Within MACE-MPA-0 (machine-learned potential), FeCo2Ni5 (Pm) is found to have a bulk modulus of 201 GPa.